ZrO2:Al (tetragonal P42/nmc, 6.25 cat.% Al, compensating V_O at 1.56% of O sites, dopants sequentially filling adjacent cation planes ⊥ polar-phase c axis), Zr30Al2O63 periodic cell, no epitaxial constraint, relaxed lattice
functional: LDA
remark: not checked against measurements
mean optical dielectric constant: 5.44

gaseous Si(nPr)Cl, name: chloro(propyl)silicon
functional: binary-encounter-Bethe (BEB) theory on G0W0 levels//ωB97X-D3(BJ)
remark: not checked against measurements
electron-impact total ionization cross section (TICS) at 10 eV: 0.269 Å²
electron-impact total ionization cross section (TICS) at 12 eV: 0.750 Å²
electron-impact total ionization cross section (TICS) at 15 eV: 2.71 Å²
electron-impact total ionization cross section (TICS) at 20 eV: 6.54 Å²
electron-impact total ionization cross section (TICS) at 30 eV: 11.7 Å²
electron-impact total ionization cross section (TICS) at 50 eV: 15.5 Å²

GaN(0001) with every outermost Ga singly capped (NH2:NH3 = 3:1), following NH2 → Cl ligand exchange at 1.0 nm⁻², simulation cell with a 1.05 nm² cross-section parallel to the surface
functional: HSE06//r²SCAN+rVV10
remark: the polar slab has an unscreened field
energy of the highest occupied electronic state in the slab's upper half, with the vacuum level at zero: -6.15 eV
LUMO level of the upper half of the slab relative to vacuum: -1.90 eV

4H-silicon carbide, Mg_Si–Ga_Si, 4H polytype, charge 0, spin 3/2, on the hexagonal site of Si and the quasi-cubic site of Si, about Cs symmetry, nucleus: C with 3 Si at 1.85 to 1.87 Å and 1 Mg at 2.12 Å, 3.52 Å from the atom with the most spin, mean of 2 alike
functional: DD-PBE0 on HSE06 geometries
isotropic ¹³C hyperfine coupling constant: 10.1 MHz
dipolar part of the ¹³C hyperfine interaction, (A∥ − A_iso)/2: 13.4 MHz
Voronoi atomic spin population ρ: 0.428 electrons